DFT results

Task: estimate the r²SCAN on r²SCAN+rVV10 geometries result for one CH4 molecule in a-Si4O5N2 (remark: not checked against measurements; a learned potential made the glass).
Answer: median E_a for permeation (highest transition state on the easiest route through the glass vs. the free gas, n = 5 cells) 3.13 eV and energy barrier for diffusion along the easiest path through the glass (highest point minus lowest-energy site, median of 5 supercells) 2.79 eV

Task: estimate the transition-state theory on HSE06-D3(BJ)//r²SCAN+rVV10 result for the reaction Ge2H6(g) + Cl* → GeH3* + GeH3Cl(g) (exchange with a surface group; the two bonds swap partners) at a surface Si atom that is rebonded to a step on Cl-covered Si(001)-2×1 with rebonded SB steps (4.73 nm² cell) (remark: not checked against measurements).
Answer: lg(k/s⁻¹), adsorbed state → TS, at 800 °C 1.9 and lg(k/s⁻¹), adsorbed state → TS, at 1000 °C 3.5

Q: What does r²SCAN+rVV10 give for SiH3(NiPr2) adsorbed on the hydroxylated (0001) surface of α-Al2O3, with 15.3 bridging OH groups per nm² (undissociated, 0.73 molecules/nm²)?
A: The nearest nonbonded approach of adsorbate H to surface H is 1.97 angstrom.

Task: estimate the transition-state theory on rev-vdW-DF2//r²SCAN+rVV10 result for the reaction Ta(NMe2)5 → TaC8H23N4* + C2H6N* + H* (in which further bonds part too; Ta(NMe2)5 = pentakis(dimethylamido)tantalum) on clean Mo(110) (A = 1.12 nm², P = 10 Pa) (remark: this method missed its lab check on sticking probabilities; a lower path may exist; other bonds change too).
Answer: log k_b (base 10, backward reaction, s⁻¹) at 250 °C -9.2 and log10 of the reaction probability at 250 °C 0.0

Task: estimate the r²SCAN+rVV10//rev-vdW-DF2 result for the reaction Ti(N(CH3)2)2* + H* → Ti(N(CH3)2)* + HN(CH3)2* on Si-terminated C49-TiSi2(021) (axes a < c < b) (remark: this method puts whole depositions too far uphill).
Answer: reaction energy with each species adsorbed separately 0.27 eV

Q: What does PBEsol on HSE06 geometries give for the N_O defect in MgO in Fm-3m, No. 225 (charge 0, spin 1/2, about D3d symmetry, nucleus: Mg with 5 O at 2.07 to 2.12 Å and 1 N at 2.14 Å, 2.14 Å from the atom with the most spin, mean of 6 alike)?
A: The ²⁵Mg quadrupolar coupling constant C_Q is -3.10 MHz and the N↑ − N↓ in the atom's Voronoi cell is 0.009 electrons.

Q: What does PBE0-D3(BJ) give for gaseous Si(NEt2)(OMe)3?
A: The μ is 0.92 D, the HOMO eigenvalue is -6.37 eV, the calculated ΔE_HOMO-LUMO is 6.18 eV, the ZPVE is 706.5 kJ mol⁻¹, the standard molar entropy at 298 K is 560 J/(mol K) and the calculated harmonic wavenumber of the strongest IR absorption band is 1148 1/cm.

Task: estimate the HSE06 on r²SCAN geometries result for a Ga atom (bonded to 4 O at 1.84 to 1.90 Å) in amorphous InGaZnO_x (In/Ga/Zn molar ratio 2/2/1) (melt-quench model no. 3, without defects) (remark: such values missed their lab check; a learned potential made the glass; the sign means little, as η is near 1).
Answer: ⁷¹Ga QCC (C_Q) 13.4 MHz

Q: What does r²SCAN ΔSCF give for the Mg_Sc defect in bixbyite Sc2O3 (charge -1, on the Sc site with 6 O at 2.12 Å, atom: O with 3 Sc at 2.05 to 2.13 Å and 1 Mg at 2.13 Å, 2.1 Å from the defect) (remark: such values missed their lab check)?
A: The binding-energy shift of the O 1s photoemission peak from its position in the defect-free material is -0.49 eV, the initial-state term of ΔE_B(O 1s) (defective minus perfect crystal) is -0.56 eV and the core-hole screening component of the oxygen 1s XPS chemical shift vs. the defect-free crystal is 0.07 eV.

Task: estimate the r²SCAN result for an O atom (bonded to 1 In, 2 Ga and 1 Zn; 2.61 Å from the defect) at an O vacancy holding one H (charge -1; as H on metal; the missing O was bonded to 3 In and 1 Zn; nearest metals Zn at 1.7 Å, In at 2.0 Å, In at 2.3 Å, In at 2.3 Å and Zn at 3.0 Å) in amorphous InGaZnO4 (remark: not checked against measurements; a learned potential made the glass; it may ionize in a larger cell; metals trap two of the electrons, and in HSE06 such forms are almost never as stable as charge +1; without the cell's charged background, about 0.2 eV higher per unit of positive charge; with the core hole its sign may differ).
Answer: initial-state O 1s core-level shift (CLS) from the mean O binding energy in the defect-free film 0.53 eV and O 1s binding energy shift without final-state effects, relative to the same atom in the absence of the defect 0.08 eV

Task: estimate the HISS result for Mg on Hf's site in monoclinic HfO2 in P21/c (net spin 0 μB at charge 0 and 1 μB at charge -1) (remark: one charge is never the lowest (negative U); from an extrapolated curve; such values missed their lab check).
Answer: Franck–Condon shift d_FC in charge state 0, from the geometry of charge state -1 3.62 eV

Task: estimate the LAK + Landauer transport result for the fcc copper grain boundary (Σ5, symmetric tilt, (310) plane, [001] axis) (remark: the same calculation in r2SCAN missed its lab check).
Answer: resistance-area product 0.157 fΩ m², 1 − T̄ (T̄ = mean electron transmission probability) 15.2 % and specific Landauer conductance (per unit area) 0.9677 ×10¹⁵ S/m²

Q: What does harmonic transition-state theory on optB88-vdW//rev-vdW-DF2 give for loss of one F atom from adsorbed SiClF to the surface, forming SiCl* and F*, on Si-terminated MoSi2(112) in the tetragonal phase (remark: the same calculation in rev-vdW-DF2 missed its lab check on barriers; the saddle has no imaginary mode on a rigid slab; the surface itself rearranges)?
A: The decadic logarithm of the forward rate coefficient in s⁻¹ at 200 °C is 4.4, the decadic logarithm of the forward rate coefficient in s⁻¹ at 300 °C is 5.8 and the decadic logarithm of the forward rate coefficient in s⁻¹ at 400 °C is 6.8.

Q: What does dielectric-dependent range-separated hybrid r²SCAN give for an adatom of Cl on free-standing monolayer arsenene (buckled honeycomb) (remark: such values missed their lab check)?
A: The (+/0) CTL above the VBM is 1.05 eV, the (+/0) CTL below the CBM is 2.03 eV, the CTL (+1/0) w.r.t. vacuum is -5.24 eV, the (0/-) CTL above the VBM is 1.63 eV, the (0/-) CTL below the CBM is 1.46 eV and the CTL (0/-1) w.r.t. vacuum is -4.67 eV.

Q: What does B2GP-PLYP-D3(BJ)//ωB97X-D3(BJ) give for the gas-phase dissociative electron attachment e⁻ + Ni(CO)2 → Ni(CO)⁻ + CO (remark: not checked against measurements)?
A: The thermochemical threshold at 0 K is 1.38 eV.

Q: What does detailed balance with unit sticking on r²SCAN+rVV10//rev-vdW-DF2 give for SiF2 adsorbed on Si-terminated IrSi(011) (axes b < a < c) (remark: the same calculation in rev-vdW-DF2 missed its lab check on binding energies)?
A: The log10 of the rate constant for desorption in s⁻¹ at 200 °C is -18.4, the log10 of the rate constant for desorption in s⁻¹ at 300 °C is -12.3 and the log10 of the rate constant for desorption in s⁻¹ at 400 °C is -8.0.